compound	system	functional	remark	stable charge state q at EF = EV (GaAs) [e]	stable charge q at the GaAs conduction-band edge Fermi level position [e]
interstitial H near the interface of pseudomorphic Al0.25Ga0.75As on GaAs(001)	5.6 Å into the Al0.25Ga0.75As from interface 1, bonded to 1 As + 1 Ga at charge +1, bonded to 1 Al at charge -1	HSE06 hybrid DFT	one site in one model; shallow levels aren't counted	1	-1
dangling-bond center Ga2Al≡As• near the interface between Al2O3 and an As-terminated GaAs(001) substrate	within GaAs at 1.0 Å from interface 2, formed by Al2O3 and the lower GaAs(001) surface terminated by arsenic	HISS	one site in one model; shallow levels aren't counted	1	-1